W (space group Im-3m, #229), ordered alloy with La on 1 of 16 W sites, neutral W15La cell of symmetry Pm-3m by r²SCAN (remark: good to about 1 Å³) => ΔV per La atom vs. the undoped host 8.0 Å³